Simulation summary

Crystal & System & Theory & Remark & Result \\
\hline
gaseous SnI4 & name: tin tetraiodide & r2SCAN-D4//ωB97X-D3(BJ) & not checked against measurements; probably a little low, as the bonds to iodine come out too short & vertical electron affinity EA_v 1.90 eV; VDE (anion) 2.99 eV \\
gaseous GeF4(OH2) & name: aquatetrafluorogermanium & ωB97M-V//ωB97X-D3(BJ) & - & Ge 4s character of the added electron's orbital in the dissociated anion 39 %; F 2p character of the added electron's orbital in the dissociated anion 35 %; Ge 4p character of the added electron's orbital in the dissociated anion 19 %; fraction of the fragmented anion's excess-electron orbital lying outside the occupied free-atom shells 6 %; root-mean-square radius of the orbital occupied by the excess electron in the dissociated anion 1.7 angstrom \\
amorphous mixed oxide of indium, gallium and zinc in the atomic proportions 2:1:3 & Zn atom (neighbours O at 1.87, 2.06 and 2.09 Å; H at 1.61 Å; nearest metal Zn at 2.70 Å; 1.61 Å from the defect) at interstitial H (charge -1; as H on metal; nearest metals Zn at 1.6 Å, Zn at 1.9 Å, Zn at 2.1 Å, Zn at 2.3 Å and Zn at 3.0 Å) & HSE06 on r2SCAN geometries & such values missed their lab check; a learned potential made the glass; usually not the lowest form at this charge; the sign means little, as η is near 1 & C_Q (e²qQ/h) of ⁶⁷Zn 39.2 MHz; quadrupolar asymmetry parameter η$_{Q}$ 0.93 \\
SiH$_{3}$SiHSiH$_{3}$ on Si-terminated tetragonal MoSi$_{2}$(112) at an initial Si adatom coverage of 16.9 × 10¹⁴ cm⁻² & 1.24 nm² cell & r2SCAN+rVV10//rev-vdW-DF2 & the same calculation in rev-vdW-DF2 missed its lab check on clean surfaces; the surface itself rearranges; the layer rearranges into a lower form than its reference; the layer has a lower arrangement that the search missed & formation energy (reference species: SiH$_{4}$(g), H$_{2}$(g)) -1.23 eV; adsorption energy penalty vs. the clean surface (positive = weaker binding) -0.13 eV \\
wurtzite-structure GaN with 12.5% cation-site occupancy by titanium and 4.17% charge-compensating metal-site vacancies & stress-free, one quasi-random Ga40Ti6N48 cell, single domain & r2SCAN meta-GGA & not checked against measurements & piezoelectric tensor element e33 0.90 C/m2; piezoelectric tensor element e31 -0.31 C/m2; piezoelectric tensor element e15 -0.22 C/m2; effective e$_{31}$ of a clamped film -0.58 C/m2 \\
gas-phase reaction SiH3(OEt) → SiH2 + EtOH & - & r2SCAN-D4//PBE0-D3(BJ) & not checked against measurements; the saddle lies below the separated products & enthalpy of activation at 298 K (one step) 299.6 kJ mol⁻¹ \\
gas-phase reaction La(SH)⁺ → La + SH⁺ & - & ωB97M-V//ωB97X-D3(BJ) & not checked against measurements; an atom's spin-orbit lowering may be too small & dissociation energy (T = 0 K) 8.57 eV \\
Cu$_{2}$O(100) with 5.6×10¹⁴ cm⁻² bridging OH (copper native oxide model) & reaction O-H* + SiMe2(NMe2)2 → O-SiMe2(NMe2)* + HNMe2 (SiMe2(NMe2)2 = bis(dimethylamino)dimethylsilane), 1.43 nm² cell, gas at 10 Pa & transition-state theory on r2SCAN+rVV10 & not checked against measurements & k$_{B}$ T² d ln k$_{des}$/dT for the gaseous product at 250 °C 0.34 eV; base-10 logarithm of the Arrhenius A factor for release of the gaseous product from the surface, in s⁻¹, at 250 °C 15.8; decadic logarithm of the rate constant for release of the gaseous product from the surface in s⁻¹ at 250 °C 12.5 \\
clean Si0.75Ge0.25(001)-2×1, strained to the lattice of Si (−1.0%) & reaction BH3(g) → BH2* + H* (dissociative adsorption; BH2 goes to the Ge atom and H to the Si atom) at the two atoms of one dimer (bare Si and bare Ge), 2.36 nm² cell & r2SCAN+rVV10 & one random arrangement of the alloy; other bonds change too & zero-point correction to ΔE$_{rxn}$, from the separated reactants to the product 0.07 eV \\
layer of adsorbed SiF on the Si-terminated PtSi(011) slab (axes labelled so that b < a < c) & 1.58 nm² cell & rev-vdW-DF2 & not checked against measurements; the surface itself rearranges; at best metastable in rev-vdW-DF2; a forced packing, past saturation & adsorbate formation energy, averaged over all adsorbates at 12.7/nm², with respect to HF(g), SiH$_{4}$(g) and H$_{2}$(g) -0.99 eV \\
bare cubic TaN(100), distorted & N atom (bonded to 2 C and Si, and to Ta of the surface; one of 2 alike) of intact adsorbed SiMe2(NMe2)2, coverage 0.65 per nm² & r2SCAN ΔSCF on r2SCAN+rVV10 geometries & not checked against measurements; the thin slab distorts; the surface is metastable, as it has a lower form; partly dissociated, with a bond stretched by over 18%; the slab is probably too thin, so it may be 0.4 eV off; the hole is probably overscreened in this small cell & N 1s core-level shift relative to N bonded to 2 C and Si in gas-phase SiMe2(NMe2)2 after adding the work function of the adsorbate-free surface -1.00 eV; final-state (screening) part of the N 1s shift (relative to N bonded to 2 C and Si in gaseous SiMe2(NMe2)2, after adding the adsorbate-free surface's work function) -2.33 eV \\
gaseous Ru(CO)4(CNMe) & name: tetracarbonyl(methyl isocyanide)ruthenium & binary-encounter-Bethe (BEB) theory on Hartree-Fock orbitals with an ωB97M-V threshold & not checked against measurements; Hartree-Fock's electronic state may differ from DFT's & electron-impact ionisation rate coefficient for Maxwellian electrons at kT = 2 eV 9.3e-16 m³/s; electron-impact ionisation rate coefficient for Maxwellian electrons at kT = 3 eV 5.1e-15 m³/s; electron-impact ionisation rate coefficient for Maxwellian electrons at kT = 5 eV 2.7e-14 m³/s; electron-impact ionisation rate coefficient for Maxwellian electrons at kT = 10 eV 1.3e-13 m³/s \\
a-Si$_{3}$N$_{4}$ with 4.3 NH$_{2}$/nm² and 4.3 NH/nm² & reaction N-H* + MoO2Cl2 → N-MoO2Cl* + HCl at a full inhibitor layer of CF3C2H4SH (bound by CF3C2H4SH + NH2* → C3H4SF3* + NH3; 3.4 per nm²), 1.16 nm² cell & rev-vdW-DF2//r2SCAN+rVV10 & not checked against measurements; an unconfirmed saddle; its edge-sharing tetrahedra may be unusually reactive; one patch of a glass that a learned potential made; the slab has a lower form & transition-state energy relative to the separated reactants 1.05 eV; activation energy from the adsorbed state 1.46 eV \\
O2 adsorbed on hydroxylated monoclinic HfO2(-111), with 2.3 terminal OH and 2.3 bridging OH per nm² & coverage 0.76 per nm², intact & ωB97M-V//r2SCAN+rVV10 & not checked against measurements & adsorption energy (negative if bound) -0.28 eV \\
the gas-phase reaction Nb2(CH3O)10 → 2 Nb(CH3O)5 & - & PBE0-D3(BJ) & not checked against measurements & ΔH_298 of dissociation 128.7 kJ mol⁻¹; entropy of reaction at 298 K and 1 bar 245 J/(mol K) \\
amorphous mixed oxide of indium, gallium and zinc in the atomic proportions 1:3:2 & Ga atom (bonded to 5 O at 1.89 to 2.03 Å), defect-free, quenched sample 5 & r2SCAN with semicore states & such values missed their lab check; a learned potential made the glass & ⁷¹Ga C_Q 21.5 MHz \\